Calculated properties

Formula	Symmetry	System	Functional	Remark	Result
amorphous TiO2 with 4.1 OH/nm²	-	reaction [C2H5O]* + MoCl5 → Cl* + [C2H5O]MoCl4 at a full inhibitor layer of ethanol (bound by EtOH + OH* → C2H5O* + H2O; 4.1 per nm²), less one molecule per cell,, 1.46 nm² cell	rev-vdW-DF2//r2SCAN+rVV10	not checked against measurements; from a constrained structure, not a true saddle; one patch of a glass that a learned potential made; the products lie above the transition state	energy of the transition state with respect to the separated reactants -0.85 eV
a 6-atom Sb cluster on bare TiN(111), ending in Ti	-	lowest flat-lying form	PBEsol	the slab's magnetism may be an artefact	shortest Sb-Sb bond length in the cluster 3.17 Å; d_min to surface Ti 2.77 Å; Q_Bader of the cluster -3.83 e; ms of the cluster (Hirshfeld, net) 0.0 μ_B; cluster–substrate binding energy excluding the relaxation of the detached cluster (positive = bound) 23.19 eV
Mo3Si	#223	disorder due to antisite defects, long-range order parameter 0.89, where 1 is ordered and 0 random, atoms at rest, averaged over directions	r2SCAN + Kubo-Greenwood on PBEsol geometries	not checked against measurements	ρ_res 67.6 μΩ cm
monoclinic ZrO2	P21/c	C on O's site, charge -2, at a 4-fold site of O, C1 symmetry, local vibrational mode: the only one	HSE06 at r2SCAN's lattice	its lab check passed, but had no case like this; may lie within the host's longitudinal optical band	harmonic frequency 829 1/cm